With PET-OMat-S (machine-learned potential), we obtain for YSc2N3 (Cmcm) a lowest zone-centre optic mode frequency (negative when imaginary) of 133.2 1/cm.
With Stillinger-Weber (force field), we obtain for cadmium zinc selenide (CdZnSe2) (P3m1) (+1% biaxial strain in the (0001) plane) a lowest zone-centre optic mode frequency (negative when imaginary) of 72.72 1/cm.
With Stillinger-Weber (force field), we obtain for an atomically thin sheet of Mo1 S2 Se2 W1 (+3.2% uniaxial strain along a shortest lattice vector, other dimensions held) a lowest zone-centre optic mode frequency (negative when imaginary) of 126.7 1/cm.
With SevenNet-l3i5 (machine-learned potential), we obtain for Ag2MnN2 (P-3m1) a lowest zone-centre optic mode frequency (negative when imaginary) of -70.85 1/cm.
Calculations on MnAu2 (I4/mmm) with PBE yield a lowest zone-centre optic mode frequency (negative when imaginary) of 101.9 1/cm.
Calculations on C3 Mo2 Si1 Ti2 (P63/mmc) with SevenNet-0 (machine-learned potential) yield a lowest zone-centre optic mode frequency (negative when imaginary) of 44.45 1/cm.
Calculations on lead zirconium titanium oxide (Pb2ZrTiO6) (Pmm2) (+1% biaxial strain in the (001) plane) with r²SCAN yield a lowest zone-centre optic mode frequency (negative when imaginary) of -59.57 1/cm.
Calculations on lithium indium cobalt oxide (Li3In2CoO6) (C2/m) with PET-OMAD-S (machine-learned potential) yield a lowest zone-centre optic mode frequency (negative when imaginary) of 102.7 1/cm.
With PBEsol, we obtain for silver copper oxide (AgCu3O2) (R-3m) (at 4 GPa) a lowest zone-centre optic mode frequency (negative when imaginary) of 70.93 1/cm.
With PET-MAD-S 1.6 (machine-learned potential), we obtain for S1 Se2 Sn5 Te2 (Imm2) a lowest zone-centre optic mode frequency (negative when imaginary) of -101.3 1/cm.
Calculations on calcium bismuth arsenide (Ca4BiAs) (I4mm) (at 0.5 GPa) with PBE yield a lowest zone-centre optic mode frequency (negative when imaginary) of 67.82 1/cm.
Calculations on molybdenum titanium vanadium oxide (MoTiV2O8) (Cm) with MACE-MPA-0 (machine-learned potential) yield a lowest zone-centre optic mode frequency (negative when imaginary) of 104.9 1/cm.
With PBE, we obtain for O4 Te1 Zn1 (Pnma) a lowest zone-centre optic mode frequency (negative when imaginary) of 15.74 1/cm.
With LDA, we obtain for LiPbI3 (Pm-3m) a lowest zone-centre optic mode frequency (negative when imaginary) of -150.2 1/cm.
With MACE-MPA-0 (machine-learned potential), we obtain for zirconium selenide (ZrSe2) (I-42d) a lowest zone-centre optic mode frequency (negative when imaginary) of 36.63 1/cm.
With LDA, we obtain for lead cadmium sulfide (PbCdS2) (R-3m) a lowest zone-centre optic mode frequency (negative when imaginary) of 75.57 1/cm.